Computed values

crystal & symmetry & system & functional & remark & result & experimental value \\
\hline
B2 CoGa & Pm-3m & (110) surface, slab: large & DFT (r2SCAN) & - & r2SCAN-calculated hydrogen adsorption energy ΔE_H -0.38 eV; r2SCAN-calculated sulfur adsorption energy ΔE_S -1.46 eV; E$_{ads}$(H) − E$_{ads}$(S) (r2SCAN) 1.07 eV & - \\
SnAl$_2$BeAs$_4$ & #121 & - & r2SCAN+rVV10 & - & shear elastic modulus 45 GPa; Young's modulus E 113 GPa & - \\
Ni4Pd2In2N & I4/mmm & - & DFT (r2SCAN) & - & calculated energy band gap 0.00 eV & - \\
ordered K$_{1.5}$Na$_{0.5}$RuO$_4$ & #15 & - & hybrid DFT (HSE06) & - & calculated minimum direct energy gap 2.59 eV & - \\
Ba3Sc4O9 & R-3 & (01-12) surface & r2SCAN+rVV10 & - & VBM depth below vacuum 4.35 eV & - \\
Mo$_2$NiO$_7$ & #2 & - & r2SCAN+U+rVV10 & - & mean atomic volume 11.9 Å³ per atom & - \\
GeTe & #62 & - & r2SCAN+rVV10 & - & calculated density 5.87 g/cm^3; energy above the convex hull of competing phases 57 meV/atom; cohesive energy of the solid 3.29 eV per atom & GeTe (R3m): density 6.14 g/cm³, cohesive energy 589 kJ/mol (heats of formation) \\
Sr$_6$NaO$_6$F & #148 & - & DFT (r2SCAN) & - & E$_b$ (hydrogenic donor) 41.56 meV; effective Bohr radius of a hydrogenic donor 12.2 Å; static relative permittivity ε$_r$ screening a point charge 14.1 & - \\
ordered CdIn$_{1.2}$Al$_{0.8}$S$_4$ & #82 & (110) face & r2SCAN+rVV10 & perhaps lowered by a distortion & surface energy γ 0.83 J/m² & - \\
Pd$_3$Fe$_7$ & #129 & - & DFT (r2SCAN) & - & bulk modulus K 173 GPa & - \\
Sr4GeTe2 & Cc & - & r2SCAN+rVV10 & - & mean atomic volume 33.9 Å³ per atom & - \\
TiS & P-6m2 & (20-21) surface & DFT (r2SCAN) & - & surface energy γ 1.71 J/m² & - \\